First-principles data

r2SCAN on HSE06 geometries gives the Vac_N–Vac_Ga complex in wurtzite gallium(III) nitride (q = +1, S = 1/2, approximately C1 symmetry) a total gallium spin population of -0.02 electrons and a total nitrogen spin population of 1.02 electrons.